First-principles data

GGA-PBE predicts that Au2Cu5 in C2/m (remark: doubtful: it includes the strain energy of another functional's geometry) has a heat of formation of 0.04 eV atom⁻¹. LAK predicts that Ta3Nb3AsP5 in Cm (remark: doubtful: it includes the strain energy of another functional's geometry) has a heat of formation of -0.92 eV atom⁻¹. PET-OMat-S (machine-learned potential) gives LiAg3Be4P4 in I4mm a heat of formation of -0.20 eV atom⁻¹. GGA-PBE gives TiSi in Cmmm (remark: doubtful: it includes the strain energy of another functional's geometry) a heat of formation of -0.53 eV atom⁻¹. When TiSi (orthorhombic, Pnma) is measured, the formation enthalpy is -39.2 kcal/mol. GGA-PBEsol gives Zr2Nb3C2N3 in Cm a heat of formation of -1.18 eV atom⁻¹. WC predicts that CdMg2ZnS3Se in Cm has a heat of formation of -1.09 eV atom⁻¹. PET-OMat-S (machine-learned potential) predicts that In5Al3Te8 in C2 has a heat of formation of -0.30 eV atom⁻¹. MS2 predicts that BaS2 in C2/c (remark: doubtful: it includes the strain energy of another functional's geometry) has a heat of formation of -1.61 eV atom⁻¹.